DFT results

YSc2Zr2Si3 in Cmcm was studied in r2SCAN, from the Fermi surface, where its average plasma frequency equals 1.99 eV.

Within PBE, from the Fermi surface, ReGa3 in Cmmm is found to have an average plasma frequency of 1.56 eV.

Within r2SCAN+rVV10, from the Fermi surface, SrPd2Bi2 in P4/nmm is found to have an average plasma frequency of 3.98 eV.

NiBi3 in Pnma was studied in r2SCAN, from the Fermi surface, where its average plasma frequency equals 3.13 eV.

lanthanum monogermanide in Pnma was studied in r2SCAN+rVV10, from the Fermi surface, where its average plasma frequency equals 3.00 eV.

RhIr3B in R3m was studied in r2SCAN, from the Fermi surface, where its average plasma frequency equals 6.81 eV.

Within r2SCAN+rVV10, from the Fermi surface, CaAc2Te7 in Cmmm is found to have an average plasma frequency of 5.18 eV.

La6Ge2I5Br2 in C2/m was studied in r2SCAN+rVV10, from the Fermi surface, where its average plasma frequency equals 1.62 eV.

Ta6NbAl in R-3m was studied in r2SCAN, from the Fermi surface, where its average plasma frequency equals 5.10 eV.

PrPdIn in P-62m was studied in r2SCAN+rVV10, from the Fermi surface, where its average plasma frequency equals 3.49 eV.

Y3Se4 in Pm-3m was studied in r2SCAN+rVV10, from the Fermi surface, where its average plasma frequency equals 3.73 eV.

NiZrTe5 in Cmcm was studied in r2SCAN+rVV10, from the Fermi surface, where its average plasma frequency equals 3.36 eV.

LuB2C in Pbam was studied in r2SCAN+rVV10, from the Fermi surface, where its average plasma frequency equals 4.17 eV.

BaMo2As2 in P-6m2 was studied in r2SCAN+rVV10, from the Fermi surface, where its average plasma frequency equals 1.54 eV.

NdIrPt2Be2 in P6/mmm was studied in r2SCAN+rVV10, from the Fermi surface, where its average plasma frequency equals 5.10 eV.

Within r2SCAN, from the Fermi surface, LiIrAl2 in Fm-3m is found to have an average plasma frequency of 7.32 eV.